{"compound": "InN(0001) with co-adsorbed H on surrounding sites", "system": "reaction GaCl3(g) + NH2* → NH(GaCl2)* + HCl(g) (exchange with a surface group; the two bonds swap partners) at a surface In atom, H on three top atoms in four, a neighbouring In bears H, 1.30 nm² cell", "method": "r2SCAN+rVV10", "remark": "other bonds change too; the saddle may be that of another motion; the surface rearranged as it relaxed", "zero-point-energy correction to E_a (intermediate as reference) [eV]": -0.18, "ZPE contribution to the saddle-point energy relative to the separated reactants [eV]": -0.13}
{"compound": "non-crystalline Ga-Zn oxide of metal composition Ga:Zn = 1:2", "system": "Zn atom (neighbours O at 1.81, 1.84 and 2.04 Å; nearest metal Zn at 2.79 Å; 2.12 Å from the defect) at an O vacancy (charge +2; the missing O was bonded to 1 Ga and 3 Zn; nearest metals Zn at 2.1 Å, Zn at 2.3 Å, Zn at 2.5 Å, Ga at 3.1 Å and Zn at 3.3 Å)", "method": "LAK ΔSCF on r2SCAN geometries", "remark": "not checked against measurements; a learned potential made the glass; includes a lasting rearrangement of the glass; without the cell's charged background, about 0.2 eV higher per unit of positive charge", "Zn 2p core-level binding energy shift relative to the Zn average in the defect-free film [eV]": 0.74}
{"compound": "HfZrO4", "space_group": "Pc", "system": "N on O's site next to Ti on Hf's site, polar orthorhombic phase, Hf and Zr in alternate (001) planes, charge +1, at a 3-fold site of O, C1 symmetry", "method": "r2SCAN", "N–O bond length at the defect [Å]": 1.504, "total magnetic moment (spin contribution) [μ_B]": 0}
{"compound": "WC", "space_group": "P-6m2", "system": "B at a vacancy trap on the C sublattice", "method": "r2SCAN", "remark": "not checked against measurements", "base-10 logarithm of the number of vacancies per host atom needed to bind half of the boron atoms at 100 °C": -35.2, "base-10 logarithm of the number of vacancies per host atom needed to bind half of the boron atoms at 400 °C": -19.7, "base-10 logarithm of the number of vacancies per host atom needed to bind half of the boron atoms at 800 °C": -12.5}